First-principles data

formula; symmetry; case; theory; V/N [Å^3/atom]
rhombohedral InLaSe₃; R3m, #160; -; r²SCAN+D3(BJ); 31.1
orthorhombic Ag₂SiSeTe₂; Cmc2₁, #36; -0.8% biaxial strain in the (100) plane; PET-OMat-S+D3(BJ) (machine-learned potential); 27.5
Ag5Ga3; C2/m; -; PBEsol; 16.4
hexagonal Pt₆TiGe₆; P6/mmm, #191; -; PBEsol; 16.4